At the GGA-PBE level, rhombohedral GaInPAs [No. 160] shows a unit-cell edge length a of 4.141 angstrom, a cell length c of 20.28 angstrom, a calculated density of 4.805 g/cm3, an avg. NN distance rNN of 2.460 angstrom, a d_min(Ga–first shell) of 2.382 angstrom and a longest center-to-vertex distance in the Ga coordination polyhedron of 2.523 angstrom.

At the GGA-PBEsol level, a 2D sheet of PdTa2Se6 (in-plane uniaxial ε = +1.6%, ⊥ shortest lattice translation, other dimensions kept constant) shows an avg. NN distance rNN of 2.524 angstrom, a thickness excluding van der Waals radii of 3.865 angstrom, a d_min(Pd–first shell) of 2.456 angstrom and a longest center-to-vertex distance in the Pd coordination polyhedron of 2.459 angstrom.

At the vdW-DF-cx level, GeSiC2 [P-6m2] (+1% uniaxial strain along [0001], other dimensions held) shows a computed electronic band gap of 1.24 eV.

At the TPSS level, orthorhombic NaAs [No. 19] (at 4 gigapascals) shows a direction-averaged hole mass mh (harmonic mean) of 0.644 m₀.

At the GGA-PBEsol level, Fe3Co5 [Pmm2] (+1.6% biaxial strain in the (010) plane) (remark: doubtful) shows a density of states within about 0.2 eV of the Fermi energy of 1.639 states/eV per atom, a spin polarization P close to the Fermi level of 16.80 %, a max. atomic spin moment ms of 1.824 μB, an energy difference ΔE with respect to the unstrained lattice of 6.618 meV atom⁻¹ and a mean in-plane stress (negative in compression) of 6.501 GPa.

At the GGA-PBEsol level, tetragonal Ru2CeSi2 [No. 139] (-3% equibiaxial strain in (100), other strain components zero) shows a density of states within about 0.2 eV of the Fermi energy of 0.989 states/eV per atom, a max. atomic spin moment ms of 0.000 μB, an energy difference ΔE with respect to the unstrained lattice of 34.54 meV atom⁻¹ and a mean in-plane stress (negative in compression) of -12.17 GPa.

According to GGA-PBE, KInSe2 [I-42d] (-2% biaxial strain in the (001) plane) has a direction-averaged hole mass mh (harmonic mean) of 0.729 m₀, an energy difference ΔE with respect to the unstrained lattice of 2.627 meV atom⁻¹ and a mean in-plane stress (negative in compression) of -0.583 GPa.

At the PBE+U level, triclinic Ag2Fe5Na6O10 [No. 1] shows a formation energy per atom of -1.39 eV/atom.

At the GW (G₀W₀@PBEsol) level, hexagonal ScTlS2 [No. 194] (-1% (0001) biaxial strain) shows a computed minimum direct band gap of 2.894 eV.

According to LAK, orthorhombic WV3O8 [No. 65] (in the Nb3WO8 lattice) has a net spin moment of 0.42 μ_B/atom.

According to GGA-PBE, Nd2O2Se [P-3m1] (+2% biaxial strain in the (0001) plane, other dimensions held) has a max. atomic spin moment ms of 2.830 μB and a mean in-plane stress (negative in compression) of 3.889 GPa.

According to GGA-PBEsol, ZrNiSi2 [Pmn21] (-1.5% biaxial strain in the (010) plane) has a density of states within about 0.2 eV of the Fermi energy of 0.284 states/eV per atom, an energy difference ΔE with respect to the unstrained lattice of 5.317 meV atom⁻¹ and a mean in-plane stress (negative in compression) of -4.025 GPa.